Crystal  Space group  System  Functional  Remark  Result  lab value
KRuO₃  Pm-3m  -  OFR2  -  density of states within about 0.4 eV of the Fermi level 0.756 states/eV per atom  -
PdPt₂NiGe₂  P3m1  -  vdW-DF-C09  -  density of states within about 0.4 eV of the Fermi level 0.359 states/eV per atom  -
NbNiPt  Pmmm  superlattice period 1 + 1  LDA (VWN)  -  density of states within about 0.4 eV of the Fermi level 0.708 states/eV per atom  -
TaMoRhCu5  Amm2  1 + 1 superlattice  HSE03  -  density of states within about 0.4 eV of the Fermi level 0.582 states/eV per atom  -
NbSeS  P-3m1  4 + 4 superlattice  vdW-DF  -  density of states within about 0.4 eV of the Fermi level 0.560 states/eV per atom  -
VPdIr₂Pt₂  Cm  superlattice period 2 + 2  DFT-LDA  -  density of states within about 0.4 eV of the Fermi level 1.107 states/eV per atom  -
AgInSeS  Pm  superlattice period 1 + 1  mTASK  -  density of states within about 0.4 eV of the Fermi level 0.110 states/eV per atom  -
Cu₂AuGaS₄  I-42m  -  r2SCAN meta-GGA  -  density of states within about 0.4 eV of the Fermi level 0.569 states/eV per atom  -
MnB₂  P6/mmm  -  LDA+SOC  not the ground state  density of states within about 0.4 eV of the Fermi level 0.407 states/eV per atom; largest spin moment on one atom 1.607 μB; largest orbital moment on one atom, in size 0.002 μB  ordered moment 2.6 μB (for Mn, 77 K)
CaLaTeSe  P4mm  superlattice period 4 + 4  HSE06 hybrid DFT  -  density of states within about 0.4 eV of the Fermi level 0.318 states/eV per atom  -
Ti6SnPb  P-3  3 + 3 superlattice  r2SCAN meta-GGA  -  density of states within about 0.4 eV of the Fermi level 1.375 states/eV per atom  -
V₂Ru₄ZnSi  P4/mmm  superlattice period 1 + 1  r2SCAN meta-GGA  -  density of states within about 0.4 eV of the Fermi level 0.215 states/eV per atom  -
ordered InSb₀.₅As₀.₅  P4/nmm  superlattice period 2 + 2  DFT (PBEsol)  -  density of states within about 0.4 eV of the Fermi level 0.527 states/eV per atom; shear modulus (Hill average) 16.93 GPa; Young's modulus (Hill average) 46.59 GPa; Poisson's ratio (Hill average) 0.376  -
LaIrPdSb₂  P4/nmm  -  LDA (VWN)  -  density of states within about 0.4 eV of the Fermi level 0.452 states/eV per atom  -
Cr₄CoNiB₄  Pmmn  superlattice period 2 + 2  DFT (PBEsol)  -  density of states within about 0.4 eV of the Fermi level 0.690 states/eV per atom  -
Mg₄PdPtCu₆  R-3m  superlattice period 1 + 1  DFT (PBEsol)  -  density of states within about 0.4 eV of the Fermi level 0.322 states/eV per atom  -
ZrMnGaC  P-6m2  -  r2SCAN meta-GGA  -  density of states within about 0.4 eV of the Fermi level 0.505 states/eV per atom; spin polarisation near the Fermi level 21.45 %; largest spin moment on one atom 2.848 μB  -
NbRuCoPt  Pmmm  -  HSE06 hybrid DFT  -  density of states within about 0.4 eV of the Fermi level 0.330 states/eV per atom  -
YGaGe  P2/c  2 + 2 superlattice  vdW-DF-C09  -  density of states within about 0.4 eV of the Fermi level 0.386 states/eV per atom  -
MoIr2Ga  P4/mmm  -  BLYP  -  density of states within about 0.4 eV of the Fermi level 0.455 states/eV per atom  -
Ti₃Zn  Pm-3m  -  AM05  -  density of states within about 0.4 eV of the Fermi level 1.215 states/eV per atom  -
SrPdAu₄  P-6m2  -  DFT-LDA  -  density of states within about 0.4 eV of the Fermi level 0.278 states/eV per atom  -
CaCu₂O₃  Pmmn  -  DFT-LDA  -  density of states within about 0.4 eV of the Fermi level 0.280 states/eV per atom  -
TaWAs₂  Pmc2₁  superlattice period 1 + 1  r2SCAN meta-GGA  -  density of states within about 0.4 eV of the Fermi level 0.374 states/eV per atom  -
PtAuAg₂  P-3m1  superlattice period 3 + 3  DFT (PBEsol)  -  density of states within about 0.4 eV of the Fermi level 0.359 states/eV per atom  -
La₄Zn₂Al  R-3m  -  HISS  -  density of states within about 0.4 eV of the Fermi level 0.864 states/eV per atom  -
BaZrAs2  P63/mmc  -  HSE06 hybrid DFT  -  density of states within about 0.4 eV of the Fermi level 0.125 states/eV per atom  -
NiAl₂  Fm-3m  -  DFT (PBEsol)  -  density of states within about 0.4 eV of the Fermi level 0.433 states/eV per atom; shear modulus (Hill average) 55.25 GPa; Young's modulus (Hill average) 143.8 GPa; elastic constant C11 197.9 GPa; elastic constant C12 81.43 GPa; elastic constant C44 53.34 GPa  -
Pt₂Pd₂Fe₃Co₃  Pmn2₁  superlattice period 2 + 2  DFT (PBEsol)  -  density of states within about 0.4 eV of the Fermi level 0.991 states/eV per atom; spin polarisation near the Fermi level -43.95 %; largest spin moment on one atom 2.871 μB  -
L12 TaRh3  Pm-3m  -  r2SCAN+rVV10  -  density of states within about 0.4 eV of the Fermi level 0.545 states/eV per atom  -
fluorite-type PtIn₂  -  -  DFT (PBEsol)  -  density of states within about 0.4 eV of the Fermi level 0.378 states/eV per atom; shear modulus (Hill average) 30.88 GPa; Young's modulus (Hill average) 84.55 GPa; elastic constant C11 145.2 GPa; elastic constant C12 88.71 GPa; elastic constant C44 32.79 GPa  -
BaSrNi2S6  P-6m2  1 + 1 superlattice  DFT (PBEsol)  -  density of states within about 0.4 eV of the Fermi level 0.542 states/eV per atom; highest zone-centre vibration of the computed cell 359.9 cm⁻¹  -